DFT results

Task: estimate the hybrid DFT (HSE06) result for t-phase ZrO₂ (P42/nmc) with 12.5% Y (cation-site basis) and 3.12% compensating O vacancies (O-site basis) (0 GPa, Zr₂₈Y₄O₆₂ quasirandom supercell, single configuration).
Answer: mean optical permittivity 4.59

Q: What does LAK on r²SCAN geometries give for the 96 O atoms in low-density a-InGaZnO₄ model with ρ = 5.24 g·cm⁻³ (non-defective cell, melt-quench realization 2) (remark: such values missed their lab check; a learned potential made the glass)?
A: The mean size of the quadrupole coupling C_Q of ¹⁷O (over all) is 3.59 MHz, the mean size of the quadrupole coupling C_Q of ¹⁷O (over the 55 bonded to 3 metals) is 4.35 MHz and the mean size of the quadrupole coupling C_Q of ¹⁷O (over the 41 bonded to 4 metals) is 2.57 MHz.

Q: What does r²SCAN+rVV10 give for the band of the Ge-Si stretch of SiH bonded to two Cl and Ge (mixed with the skeletal bend at SiH bonded to two Cl and Ge; one mode per cell) at the reacting site after the step SiH2Cl2(g) → SiHCl2* + H* (at neighbouring atoms of two dimers in one row (bare Ge and bare Ge)) on clean Si(001)-2×1 (2.4 nm² cell) (remark: the product may have lower forms)?
A: The harmonic wavenumber is 354 cm-1 and the harmonic wavenumber with D in place of H is 342 cm-1.

Task: estimate the CCSD(T)//PBE0-D3(BJ) result for the gas-phase reaction MoO2Cl2 + H2O → MoO2Cl(OH) + HCl (remark: not checked against measurements).
Answer: reaction enthalpy at 298 K 26.0 kJ/mol

Task: estimate the DFT (r2SCAN) result for the Pt vacancy on Al/Pt-terminated fluorite PtAl2(110) (ideal truncation of the bulk crystal) (remark: this method missed its lab check on pure metals' adatoms; a lower path may exist; may not be converged with the cell's size; this ideal face wouldn't be stable in equilibrium).
Answer: migration barrier (along [-110]) 1.58 eV and activation energy of diffusion, formation plus migration (along [-110], stoichiometric crystal at 300 °C) 2.57 eV

Q: What does r²SCAN + SOC + Boltzmann transport with a constant relaxation time give for CsCl-type MgRh [No. 221] (at the r2SCAN equilibrium geometry) (remark: the same calculation in r2SCAN missed its lab check on Hall coefficients for a constant mean free path)?
A: The ordinary weak-field Hall coefficient at 295 K (negative if electron-like) is 0.545 ×10⁻¹⁰ m³/C.

Task: estimate the PBEsol on rescaled r²SCAN geometries result for a freestanding 0.55-nm-diameter nanowire oriented along the [100] direction of Si2 Ti1 [No. 63] (longitudinal transport at 300 K, one 6-atom Ti₂Si₄ unit per period) (remark: not checked against measurements; very sensitive to the Fermi level).
Answer: ballistic conductance 2.34 G₀, ballistic conductance per cross-sectional area 0.761 ×10¹⁵ S/m², ratio to the bulk's ballistic conductance per area 2.01, ratio to the bulk's conductivity (at the same constant relaxation time) 1.52 and share of the ballistic conductance in the majority spin channel 42 %

Task: estimate the LDA on r²SCAN+rVV10 geometries result for the Al(111)/w-Al₀.₆₇Sc₀.₃₃N(0001)/Al(111) capacitor in short circuit (8 cation planes thick, ordered alloy with zigzag chains of the rarer cation, fcc Al strained to fit the film, abrupt single-domain model, with 2/3 N added for each outermost cation at its top interface) (remark: not checked against measurements; an electrode reconstructed).
Answer: difference between the polarities in the two interfaces' mean electron barrier (polarized up minus down) -0.02 eV and energy difference between the polarities (polarized up minus down) -0.14 J/m²

Task: estimate the r²SCAN+rVV10//rev-vdW-DF2 result for a (211)-oriented Al3 V1 surface [No. 139] (outer planes as cut: Al/V/Al/Al at depths of 0.0/0.4/0.8/1.2 Å, axes: 3.8 × 3.8 × 8.3 Å) (remark: not checked against measurements).
Answer: surface energy (at mid-range chemical potentials) 2.3 J/m²

Q: What does r²SCAN ΔSCF give for the metal atom (of those within 4 Å) whose 1s level changes most at an O vacancy (charge +2) in amorphous Ga-Zn oxide (Ga:Zn = 2:1) (remark: not checked against measurements; a learned potential made the glass; without the cell's charged background, about 0.2 eV higher per unit of positive charge; some sites include a lasting rearrangement of the glass)?
A: The core-level Zn 2p binding-energy shift (relative to its element's mean in the defect-free film, mean over 4 sites where that is Zn) is 0.22 eV, the core-level Zn 2p binding-energy shift (relative to its element's mean in the defect-free film, lowest of 4 sites where that is Zn) is -0.42 eV and the core-level Zn 2p binding-energy shift (relative to its element's mean in the defect-free film, highest of 4 sites where that is Zn) is 0.59 eV.

Q: What does rev-vdW-DF2 give for gaseous Ni(C13H15)2 (C13H15 has SMILES CC(C)(C)[c-]1ccc2ccccc21) (from the crystal with space group P-1, 2 formula units per primitive cell)?
A: The dipole moment is 0.00 D and the mean Ni-C bond length is 2.046 Å.

Task: estimate the RPBE ΔSCF on r²SCAN+rVV10 geometries result for a Sn atom (bonded to 2 N) of gaseous bis(bis(trimethylsilyl)amido)tin (Sn(hmds)2) (isolated molecule).
Answer: core-level Sn 3d5/2 binding-energy shift (relative to Sn bonded to 4 C in gaseous SnMe4) 0.43 eV

Task: estimate the ωB97X-D3(BJ) result for gaseous Ir(C2H4)2⁻ (singlet, anion of: bis(ethylene)iridium).
Answer: shortest Ir-C distance (center to ligand) 2.039 Å, longest Ir-C distance (center to ligand) 2.100 Å and C2H4-Ir-C2H4 angle 143 degrees

Task: estimate the rev-vdW-DF2 result for C₆H₆* + O* → cyclo[CCHCHCHCHCH]* + OH* on the Rh(211) surface.
Answer: C-H distance in the transition state (breaking bond) 1.43 Å, H-O distance in the transition state (forming bond) 1.31 Å, magnitude of the transition state's imaginary frequency (rigid slab) 1691 cm-1, net Bader charge on the adsorbate in the transition state -0.85 e and zero-point correction to the forward barrier -0.21 eV

Task: estimate the r²SCAN+rVV10 result for Pca2₁ HfO₂ ((011) epitaxial film, in-plane biaxial strain +2%).
Answer: effective coordination number of Hf 6.7, mean bond length of Hf 2.141 Å, effective coordination number of O 3.4 and mean bond length of O 2.141 Å

Q: What does harmonic transition-state theory on r²SCAN+rVV10//rev-vdW-DF2 give for the dissociation step *CCHCC → *CHC + *C2 on the (101̄5) facet of Ru (remark: the same calculation in rev-vdW-DF2 missed its lab check on barriers)?
A: The log10 of the forward rate constant in s⁻¹ (200 °C) is 6.9, the log10 of the forward rate constant in s⁻¹ (300 °C) is 7.9, the log10 of the forward rate constant in s⁻¹ (400 °C) is 8.7 and the log10 of the backward rate constant in s⁻¹ (300 °C, per site at unit coverages) is -2.6.

Q: What does r²SCAN with semicore states give for an O atom (bonded to 3 In and 1 Ga at 2.11 to 2.22 Å) in amorphous In-Ga-O with In:Ga = 1:1 (non-defective cell, melt-quench realization 2) (remark: such values missed their lab check; a learned potential made the glass)?
A: The quadrupole coupling C_Q of ¹⁷O is 3.67 MHz.

Task: estimate the r²SCAN+rVV10 result for SiF₄ adsorbed on the Mo(110)(2×1)-O surface with O in threefold hollows at 1/2 ML (adsorbed as the whole molecule, 0.89 per square nanometre) (remark: partly dissociated, with a bond stretched by over 18%; at best metastable, as a reacted form is lower in r2SCAN+rVV10).
Answer: shortest bond from adsorbate F to surface Mo 2.10 Å, shortest bond from adsorbate Si to surface O 1.72 Å and largest change in Si-F bond length on adsorption 0.347 Å

Q: What does HSE06 on r²SCAN geometries give for an O atom (bonded to 2 Ga and 1 Zn; to 1 In, 2 Ga and 1 Zn without the defect; 2.48 Å from the defect) at an O vacancy holding two H (charge 0; as two H on metals; the missing O was bonded to 2 In and 1 Ga; nearest metals In at 1.8 Å, Ga at 1.8 Å, In at 2.3 Å, Ga at 3.1 Å and Ga at 3.2 Å) in amorphous 1:3:2 indium-gallium-zinc oxide (remark: such values missed their lab check; a learned potential made the glass)?
A: The quadrupole coupling C_Q of ¹⁷O is 4.37 MHz.

Task: estimate the ωB97M-V//ωB97X-D3(BJ) result for gaseous AlFCl (name: chlorofluoroaluminium) (remark: not checked against measurements).
Answer: vertical ionization energy 9.03 eV, vertical electron affinity 1.84 eV, adiabatic electron affinity 2.28 eV and anion vertical detachment energy 2.70 eV

Task: estimate the rev-vdW-DF2//r²SCAN+rVV10 result for the reaction Ru(PhEt)(Et-chd·H)* + H2 → Ru(Et-chd·H)(H2)* + PhEt (with further changes of bonds) on methylated amorphous SiO2 (a model of SiOCH), with 2.8 Si-CH3 and 1.4 OH per nm², carrying the product of O-H* + Ru(PhEt)(Et-chd) → O-Ru(PhEt)(Et-chd·H)* (1.45 nm² periodic slab model) (remark: not checked against measurements; a lower path may exist; a structure isn't fully relaxed; an unconfirmed saddle; one patch of a glass that a learned potential made; the saddle may be that of another motion; the slab may have a lower form).
Answer: activation barrier (from the adsorbed state) 1.32 eV and transition-state energy (relative to the separated reactants) 1.25 eV

Task: estimate the DFT (r2SCAN) result for the 12 Ga atoms in amorphous 3:1:2 indium-gallium-zinc oxide (non-defective cell, melt-quench realization 5) (remark: such values missed their lab check; a learned potential made the glass).
Answer: mean size of the quadrupole coupling C_Q of ⁷¹Ga (over all) 17.8 MHz and mean size of the quadrupole coupling C_Q of ⁷¹Ga (over the 10 bonded to 4 O) 16.2 MHz

Q: What does r²SCAN-D4//PBE0-D3(BJ) give for the gas-phase reaction Ti(OMe)4 + H2 → TiH(OMe)3 + MeOH (remark: not checked against measurements)?
A: The reaction enthalpy at 298 K is 150.2 kJ/mol.

Task: estimate the TASK on r²SCAN geometries result for 3C-SiC (F-43m) with Al on 1.56% of the C sites (7.6×10²⁰ cm⁻³) (periodic array of neutral dopants, at the undoped r2SCAN lattice, no spin-orbit coupling) (remark: not checked against measurements).
Answer: calculated mean energy of the second-lowest minority-spin impurity band in the gap (above the valence band edge) 1.56 eV, calculated bottom of the second-lowest minority-spin impurity band in the gap (above the valence band edge) 1.42 eV, calculated top of the second-lowest minority-spin impurity band in the gap (above the valence band edge) 1.71 eV, filling of the second-lowest minority-spin impurity band in the gap 52 %, share on Al of the second-lowest minority-spin impurity band in the gap 20 % and share on Al's neighbors of the second-lowest minority-spin impurity band in the gap 30 %

Q: What does scalar-relativistic LDA give for the isolated neutral Ar–As diatomic system (lowest electronic state found, relative to the separated-atom limit) (remark: not checked against measurements)?
A: The interaction energy (1.8 Å apart) is 4.179 eV, the interaction energy (2 Å apart) is 2.171 eV, the interaction energy (2.2 Å apart) is 1.389 eV, the interaction energy (2.4 Å apart) is 0.945 eV, the interaction energy (2.6 Å apart) is 0.433 eV and the interaction energy (2.8 Å apart) is 0.168 eV.

Task: estimate the rev-vdW-DF2 on r²SCAN+rVV10 geometries result for one Co atom on suspended single-layer 1T-PtSe₂ with a closest-spaced pair of V_Se, one per face (remark: the same calculation in r2SCAN+rVV10 missed its lab check).
Answer: binding energy (at its deepest site, against the free atom, positive if bound) 4.19 eV, energy relative to the free atom (at the transition state for passing through) -3.40 eV, energy relative to an adatom on the pristine sheet (at its deepest site) -1.88 eV and energy relative to an adatom on the pristine sheet (at the transition state for passing through) -1.08 eV

Task: estimate the r²SCAN+rVV10 on rescaled r²SCAN geometries result for an interstitial H atom (Hᵢ) in Al1 Ni3 [No. 221] (P_H₂ = 1 bar, solid solution only, compounds not considered) (remark: not checked against measurements; run without spin, though r2SCAN would give the crystal moments; beyond the dilute limit, so only a formal value).
Answer: log10 of the solubility in H atoms per host atom (100 °C) 3.1, log10 of the solubility in H atoms per host atom (400 °C) 0.0 and log10 of the solubility in H atoms per host atom (800 °C) -1.5

Q: What does r²SCAN+rVV10//rev-vdW-DF2 give for the COOH–MoSi₂(110) adsorption system (tetragonal substrate, molybdenum/silicon surface termination) (remark: the same calculation in rev-vdW-DF2 missed its lab check)?
A: The formation energy (against H2O(g), CH4(g) and H2(g)) is 1.40 eV.

Q: What does DFT (r2SCAN) give for the Σ19 [1̄11](532) symmetric tilt boundary in face-centred cubic Cu (remark: this method missed its lab check)?
A: The grain boundary energy is 0.943 J/m² and the excess volume per area is 0.24 Å.

Task: estimate the transition-state theory on HSE06-D3(BJ)//r²SCAN+rVV10 result for the reaction Si2H6(g) → SiH3* + SiH3* (dissociative adsorption) at the two atoms of one dimer (bare Si and bare Si) on otherwise H-covered Si(001)-2×1, with one Ge atom in the nearest like top site that isn't bonded to the site (2.36 nm² cell) (remark: r2SCAN+rVV10 missed its lab check on barriers).
Answer: log10 of the rate constant of crossing the barrier in s⁻¹ (from the adsorbed state, 800 °C) 10.4 and log10 of the rate constant of crossing the barrier in s⁻¹ (from the adsorbed state, 1000 °C) 10.6

Q: What does DFT (r2SCAN) give for O-doped InAs (F-43m, 6.25% of As sites substituted, 1.1×10²¹ cm⁻³) (neutral impurity under periodic boundary conditions, site-symmetry group -43m, cell constrained to the undoped r2SCAN+rVV10 lattice) (remark: not checked against measurements)?
A: The mean nearest-neighbor distance of O is 2.318 Å, the displacement of O from the lattice site is 0.00 Å and the mean nearest-neighbor distance of the replaced atom in the undoped host is 2.634 Å.

Task: estimate the DFT (LDA) result for TiO₂ with a rutile-type crystal structure (pseudomorphic (100) film on WO₂, C2 symmetry, referred to the ideal rutile axes) (remark: the same calculation in PBEsol on the r2SCAN+rVV10 structure missed its lab check; one mode may be slightly unstable).
Answer: optical permittivity along a 6.70, optical permittivity along b 7.20 and optical permittivity along c 8.84